First-principles data

[r2SCAN shifted to the HSE06 gap] Na2Ca3Si6O16 (P-1): RI (long-wavelength limit) = 1.57, high-frequency dielectric constant ε∞ = 2.46, n at 589 nm = 1.58, Δn(λ → ∞) = 0.009, birefringence Δn at 589 nm = 0.009, Abbe no. = 70; vs observed: refractive index 1.57 (devitrite, at 589 nm, middle principal value)
[r2SCAN+rVV10 shifted to the HSE06 gap] C5H5AlBr3N (P21/c): RI (long-wavelength limit) = 1.72, high-frequency dielectric constant ε∞ = 2.97, n at 589 nm = 1.76, Δn(λ → ∞) = 0.173, birefringence Δn at 589 nm = 0.191, Abbe no. = 31
[r2SCAN+U+rVV10 shifted to the HSE06 gap] MnCl₂·2H₂O (C2/m): RI (long-wavelength limit) = 1.66, high-frequency dielectric constant ε∞ = 2.77, n at 589 nm = 1.68, Δn(λ → ∞) = 0.085, birefringence Δn at 589 nm = 0.091, Abbe no. = 48; vs observed: refractive index 1.664 (at 589 nm, greatest principal value)
[r2SCAN+rVV10 shifted to the HSE06 gap] Li₃Nd₂SmTe₆ (C2/m): RI (long-wavelength limit) = 2.80, high-frequency dielectric constant ε∞ = 7.86, n at 589 nm = 3.28, Δn(λ → ∞) = 0.118, birefringence Δn at 589 nm = 0.229, threshold energy for direct absorption of 1 per micrometer = 2.56 eV